DFT results

| crystal | symmetry | case | functional | ε⊥ (normal to the (001) plane) [%] |
|---|---|---|---|---|
| ordered InAs0.5P0.5 | P-4m2 | (001) in-plane biaxial strain of -2.4% | PBEsol | 2.620 |